Computed values

lead metavanadate (P-31m, No. 162) was studied in SevenNet-l3i5 (machine-learned potential), where its elastic constant C44 equals 30.54 GPa, its νH equals 0.330, its longitudinal acoustic velocity (polycrystalline average) equals 4.843 km s⁻¹, its transverse acoustic velocity vT in polycrystalline form equals 2.441 km s⁻¹ and its ΘD (elastic) equals 344.3 K.

Fe3MgSn2 (P6/mmm, No. 191) was studied in MACE-MPA-0 (machine-learned potential), where its elastic constant C44 equals 48.14 GPa, its νH equals 0.295, its longitudinal acoustic velocity (polycrystalline average) equals 4.727 km s⁻¹, its transverse acoustic velocity vT in polycrystalline form equals 2.548 km s⁻¹ and its ΘD (elastic) equals 323.7 K.

Within MACE-MPA-0 (machine-learned potential), LuScSi (I4/mmm, No. 139) is found to have an elastic constant C44 of 44.30 GPa, a νH of 0.232, a longitudinal acoustic velocity (polycrystalline average) of 4.713 km s⁻¹, a transverse acoustic velocity vT in polycrystalline form of 2.785 km s⁻¹ and a ΘD (elastic) of 328.3 K.

Within DFT-PBEsol, ScPdSn (F-43m) is found to have an elastic constant C44 of 32.47 GPa, a ħω_p (directional average) of 4.154 eV, a ⟨ρλ⟩ (orientational average) of 11.70 10⁻¹⁶ Ω m², a νH of 0.351, a longitudinal acoustic velocity (polycrystalline average) of 4.613 km s⁻¹ and a transverse acoustic velocity vT in polycrystalline form of 2.210 km s⁻¹.

Al6P5As (P3m1) was studied in GFN1-xTB (tight binding), where its elastic constant C44 equals 31.48 GPa, its νH equals 0.278, its calculated Vickers hardness (empirical relation) equals 5.442 GPa, its longitudinal acoustic velocity (polycrystalline average) equals 6.812 km s⁻¹, its transverse acoustic velocity vT in polycrystalline form equals 3.779 km s⁻¹ and its ΘD (elastic) equals 450.9 K.

Hg2Zn4SeTe5 (P3m1, No. 156) was studied in MACE-MPA-0 (machine-learned potential), where its elastic constant C44 equals 15.84 GPa, its νH equals 0.315, its longitudinal acoustic velocity (polycrystalline average) equals 3.300 km s⁻¹, its transverse acoustic velocity vT in polycrystalline form equals 1.715 km s⁻¹ and its ΘD (elastic) equals 181.6 K.

ordered CdS0.25Se0.25Te0.5 (R3m, No. 160) was studied in Stillinger-Weber (force field), where its elastic constant C44 equals 23.65 GPa, its νH equals 0.278, its longitudinal acoustic velocity (polycrystalline average) equals 3.798 km s⁻¹, its transverse acoustic velocity vT in polycrystalline form equals 2.106 km s⁻¹ and its ΘD (elastic) equals 225.0 K.

TiTa2V3C3 (P3m1, No. 156) was studied in PET-OMat-S (machine-learned potential), where its elastic constant C44 equals 55.89 GPa, its νH equals 0.327, its longitudinal acoustic velocity (polycrystalline average) equals 5.901 km s⁻¹, its transverse acoustic velocity vT in polycrystalline form equals 2.990 km s⁻¹ and its ΘD (elastic) equals 432.1 K.

ZrTiSi (P-62m, No. 189) was studied in PET-MAD-S 1.6 (machine-learned potential), where its elastic constant C44 equals 87.78 GPa, its νH equals 0.253, its longitudinal acoustic velocity (polycrystalline average) equals 6.335 km s⁻¹, its transverse acoustic velocity vT in polycrystalline form equals 3.644 km s⁻¹ and its ΘD (elastic) equals 461.2 K.

Within MACE-MPA-0 (machine-learned potential), ordered ScP0.5Sb0.5 (P4/mmm, No. 123) is found to have an elastic constant C44 of 36.46 GPa, a νH of 0.235, a longitudinal acoustic velocity (polycrystalline average) of 5.566 km s⁻¹, a transverse acoustic velocity vT in polycrystalline form of 3.276 km s⁻¹ and a ΘD (elastic) of 384.0 K.

Within PET-OMAD-S (machine-learned potential), Cd4SnSe2Te3 (R3m) is found to have an elastic constant C44 of 28.49 GPa, a νH of 0.319, a longitudinal acoustic velocity (polycrystalline average) of 3.453 km s⁻¹, a transverse acoustic velocity vT in polycrystalline form of 1.779 km s⁻¹ and a ΘD (elastic) of 201.0 K.

Y2TiNbGe2 (P-4m2, No. 115) was studied in PET-OMat-S (machine-learned potential), where its elastic constant C44 equals 51.72 GPa, its νH equals 0.285, its longitudinal acoustic velocity (polycrystalline average) equals 4.881 km s⁻¹, its transverse acoustic velocity vT in polycrystalline form equals 2.678 km s⁻¹ and its ΘD (elastic) equals 321.1 K.

ordered InP0.125As0.875 (R3m, No. 160) was studied in PET-OMat-S (machine-learned potential), where its elastic constant C44 equals 23.30 GPa, its νH equals 0.273, its calculated Vickers hardness (empirical relation) equals 3.992 GPa, its longitudinal acoustic velocity (polycrystalline average) equals 4.022 km s⁻¹, its transverse acoustic velocity vT in polycrystalline form equals 2.249 km s⁻¹ and its ΘD (elastic) equals 241.9 K.

La2NiAg (R3m, No. 160) was studied in PET-OMat-S (machine-learned potential), where its elastic constant C44 equals 20.51 GPa, its νH equals 0.389, its longitudinal acoustic velocity (polycrystalline average) equals 2.972 km s⁻¹, its transverse acoustic velocity vT in polycrystalline form equals 1.267 km s⁻¹ and its ΘD (elastic) equals 140.4 K.

Within MACE-MPA-0 (machine-learned potential), ScAu5Si (P4/mmm, No. 123) is found to have an elastic constant C44 of 19.52 GPa, a νH of 0.404, a longitudinal acoustic velocity (polycrystalline average) of 3.200 km s⁻¹, a transverse acoustic velocity vT in polycrystalline form of 1.286 km s⁻¹ and a ΘD (elastic) of 164.5 K.

KLiCdS2 (I-4m2, No. 119) was studied in PET-MAD-S 1.6 (machine-learned potential), where its elastic constant C44 equals 1.52 GPa and its νH equals 0.358.

HfMoGa (I4mm, No. 107) was studied in PET-OMat-S (machine-learned potential), where its elastic constant C44 equals 75.20 GPa, its νH equals 0.303, its longitudinal acoustic velocity (polycrystalline average) equals 4.749 km s⁻¹, its transverse acoustic velocity vT in polycrystalline form equals 2.526 km s⁻¹ and its ΘD (elastic) equals 324.2 K.

Within DFT-PBEsol, VCr (Pm-3m) is found to have an elastic constant C44 of 33.49 GPa and a νH of 0.387.

Within EAM (force field), Ti2AgNiAl2 (P-6m2) is found to have an elastic constant C44 of 12.24 GPa, a νH of 0.379, a longitudinal acoustic velocity (polycrystalline average) of 4.658 km s⁻¹, a transverse acoustic velocity vT in polycrystalline form of 2.054 km s⁻¹ and a ΘD (elastic) of 269.0 K.

SrPb2Bi (P4/mmm, No. 123) was studied in PET-MAD-S 1.6 (machine-learned potential), where its elastic constant C44 equals 15.60 GPa, its νH equals 0.339, its longitudinal acoustic velocity (polycrystalline average) equals 2.497 km s⁻¹, its transverse acoustic velocity vT in polycrystalline form equals 1.231 km s⁻¹ and its ΘD (elastic) equals 129.7 K.

Within PET-OMAD-S (machine-learned potential), Ga7P2As5 (R3m) is found to have an elastic constant C44 of 33.23 GPa, a νH of 0.260, a calculated Vickers hardness (empirical relation) of 5.810 GPa, a longitudinal acoustic velocity (polycrystalline average) of 4.871 km s⁻¹, a transverse acoustic velocity vT in polycrystalline form of 2.774 km s⁻¹ and a ΘD (elastic) of 327.9 K.

Within SevenNet-0 (machine-learned potential), Sn3SbO4F3 (R3, No. 146) is found to have an elastic constant C44 of 10.84 GPa, a νH of 0.134, a longitudinal acoustic velocity (polycrystalline average) of 1.968 km s⁻¹, a transverse acoustic velocity vT in polycrystalline form of 1.280 km s⁻¹ and a ΘD (elastic) of 155.9 K.

Within hybrid DFT (HSE06), AlNiCu4 (P4/mmm) (remark: doubtful: the cell is unstable against strain in DFT) is found to have an elastic constant C44 of 99.31 GPa and a νH of 0.366.

PtN2O2 (R-3m) was studied in DFT (LDA) (remark: doubtful: it relaxed to a cell whose proportions differ from the given one's by over 8%), where its elastic constant C44 equals -0.82 GPa.